1. an S vacancy with added N near the interface of amorphous HfO2 on monolayer MoS2, 1.5 Å into the monolayer MoS2 from interface 1: HSE06+D3(BJ) (remark: one site in one model; not checked against measurements) passivation reaction energy (negative = exothermic) with N<sub>2</sub> molecules as the reservoir, E<sub>F</sub> at mid-gap of monolayer MoS<sub>2</sub> -1.16 eV, passivation reaction energy (negative if exothermic) from NH3, releasing 3/2 H2 (Fermi level at mid-gap of monolayer MoS2) -0.04 eV
2. regular Si-Si bond with an added N atom near the Si<sub>4</sub>O<sub>5</sub>N<sub>2</sub>/Si(001) interface, 0.1 Å from interface 2 on the amorphous Si<sub>4</sub>O<sub>5</sub>N<sub>2</sub> side: HSE06 hybrid DFT (remark: one site in one model; a lower state of another sort isn't counted; not checked against measurements) passivation energy relative to N<sub>2</sub> molecules (negative if exothermic) with the Fermi level at Si midgap -0.81 eV, reaction energy for passivation by NH<sub>3</sub> with release of 3/2 H<sub>2</sub> (E<sub>F</sub> at Si mid-gap, negative = exothermic) 0.30 eV
3. an O vacancy with added N near the interface of amorphous Al2O3 on amorphous InGaZnO4, 2.5 Å into the amorphous InGaZnO4 from interface 2: HISS (remark: one site in one model; a nearby site is lower; a lower state of another sort isn't counted; a lower structure may be missing; the defect moves or rebonds away from this site; an unsure charge correction; not checked against measurements) ΔE<sub>pass</sub> relative to N<sub>2</sub> molecules, E<sub>F</sub> at mid-gap of a-InGaZnO<sub>4</sub> (negative = exothermic) -1.11 eV, reaction energy of passivation by NH<sub>3</sub> with release of 3/2 H<sub>2</sub>, Fermi level at midgap of amorphous InGaZnO<sub>4</sub> (negative = exothermic) 0.12 eV